When the reaction 1/2 [RuF5]2(g) + 5/2 H2(g) → Ru(s) + 5 HF(g) is calculated with optB88-vdW//rev-vdW-DF2 (remark: this method missed its lab check, putting depositions too far uphill), the electronic reaction energy is -3.06 eV, the reaction free energy with each gas at 1 bar (200 °C) is -4.29 eV, the reaction free energy with each gas at 1 bar (300 °C) is -4.60 eV and the reaction free energy with each gas at 1 bar (400 °C) is -4.91 eV.
We ran r2SCAN+rVV10//rev-vdW-DF2 on the reaction Mo(acac)3(g) + 1/4 Al(CH3)3(g) → Mo(s) + 1/4 Al(acac)(CH3)2(g) + 5/2 CH3CHCHC(CH3)O(g) + 3/2 CO2(g) (acac: acetylacetonate) (remark: this method missed its lab check, putting depositions too far uphill) and found that its electronic reaction energy is 2.34 eV, its reaction free energy with each gas at 1 bar (200 °C) is -0.23 eV, its reaction free energy with each gas at 1 bar (300 °C) is -0.73 eV and its reaction free energy with each gas at 1 bar (400 °C) is -1.23 eV.
We ran RPBE//rev-vdW-DF2 on the reaction Rh(hfac)(CO)2(g) + 1/2 Si2H6(g) → Rh(s) + SiH3OC(CF3)(CHC(CF3)(O))(g) + 2 CO(g) (hfac: hexafluoroacetylacetonate) (remark: this method missed its lab check, putting depositions too far uphill) and found that its electronic reaction energy is 1.16 eV, its reaction free energy with each gas at 1 bar (200 °C) is -0.01 eV, its reaction free energy with each gas at 1 bar (300 °C) is -0.23 eV and its reaction free energy with each gas at 1 bar (400 °C) is -0.45 eV.